Formula  Case  Method  Remark  Result
a-Si₀.₅₆Al₀.₂₃B₀.₂₁O₀.₈₉N₀.₅₉₃  -  r2SCAN+rVV10  a learned potential made the glass  electronic dielectric constant 3.04; static dielectric constant 6.45
amorphous 77SnO₂·13ZnO·10WO₃  -  r2SCAN+rVV10  a learned potential made the glass; this method failed its lab check; its conductivities tend to be low  Allen-Feldman thermal conductivity (100 K) 0.398 W/(m K); Allen-Feldman thermal conductivity (150 K) 0.528 W/(m K); Allen-Feldman thermal conductivity (200 K) 0.618 W/(m K); Allen-Feldman thermal conductivity (250 K) 0.681 W/(m K); Allen-Feldman thermal conductivity (400 K) 0.783 W/(m K); Allen-Feldman thermal conductivity (500 K) 0.814 W/(m K)
amorphous 73TiO₂·27HfO₂  -  r2SCAN+rVV10  a learned potential made the glass  electronic dielectric constant 5.22; static dielectric constant 28.0
a-Y₄₀O₆₀  arsenic substituting for yttrium, mean over sites  HSE06 hybrid DFT  this method failed its lab check; a learned potential made the glass  transition level above valence band (+2/0) 2.21 eV; transition level below conduction band (+2/0) 2.95 eV
amorphous N55Si45 at 3.076 g/cm³  -  r2SCAN+rVV10  a learned potential made the glass  mean Born charge (N) -2.59 e; mean Born charge (Si) 3.16 e
a-Nb₂₈.₅₇O₇₁.₄₃  silicon substituting for niobium  HSE06 hybrid DFT  this method failed its lab check; a learned potential made the glass  standard deviation over sites of the transition level above valence band (0/-1) 0.22 eV
a-Sn₇As₂₅Se₆₈  -  r2SCAN+rVV10  a learned potential made the glass  density 4.51 g/cm³
amorphous Bi16Nb15Te69 oxide  -  r2SCAN+rVV10  a learned potential made the glass; this method failed its lab check; its conductivities tend to be low  Allen-Feldman thermal conductivity (600 K) 0.609 W/(m K)